Crystal & Symmetry & System & Functional & Remark & Result \\
\hline
Pb2Sn2SeTe3 & R-3m & (10-10) surface, 6.4 Å film & DFT (LDA) & doubtful: it includes the strain energy of another functional's geometry & surface energy per unit area 0.48 J/m² \\
LaY3S6 & P2_1/m, monoclinic & (010) facet, 7.9 Å thick & DFT-HSE06 & - & VBM depth below vacuum 6.18 eV \\